Calculated properties

compound & space group & case & method & remark & work function φ [eV] \\
\hline
Ra2PdO3 & Immm & (100) surface, 7.9 Å film & r2SCAN & - & 1.80 \\
CuScB & Cmcm, orthorhombic & (100) slab, d_slab = 5.1 Å & LDA & - & 4.35 \\
Au2Al & Cmc21 & (110) surface, 9.6 Å film & r2SCAN & - & 4.60 \\
Al₂Os & I4/mmm, tetragonal & (101) slab, d_slab = 8.9 Å & LAK & - & 4.36 \\
Hf3TiAs4 & P3m1 & (11-20) surface, 9.3 Å film & SOGGA & - & 4.01 \\
Ba2AgO4 & I4/mmm & (001) surface, 19.3 Å film & r2SCAN & - & 3.53 \\
ZrOsAs & P-62m & (10-10) surface, 22.7 Å film & r2SCAN & - & 3.77 \\
SnGa₂Au₂ & P6₃/mmc, hexagonal & (0001) slab, d_slab = 19.1 Å & HISS & doubtful & 4.13 \\
Zr3Fe2Cu & - & (110) film, about 9 Å thick, with Au for the outermost Cu & PBEsol & - & 4.10 \\
Mg2NiGa3 & - & (010) film, about 8 Å thick (on the ordered crystal's own axes), with Li for the outermost Mg & PBEsol & - & 3.46 \\
CoRh₂Ru & R3̄m, rhombohedral & (112̄0) slab, d_slab = 5.3 Å & PBEsol & - & 4.69 \\
Ca₄Sr₈Ba & - & slab model of the (100) surface, approximately 7 Å thick, indexed in the unit cell of the ordered structure & BLYP & - & 0.88 \\